Simulation summary

With ωB97M-V/SMD//B3LYP-D4, we obtain for the intermediate in the aqueous oxidation of the Ga-As bond of GaCl2(H2O)-AsH2 (a cluster model of GaAs) by H2O2 (3 further explicit waters, etchant at 1 mol/L, multistep oxidation; at this point: with the bond whole and no new group other than water on the metal after the oxidant has split) a WBI of the Ga–As bond to the leaving group of 0.47 and a q_IAO(leaving As) of 0.76 e.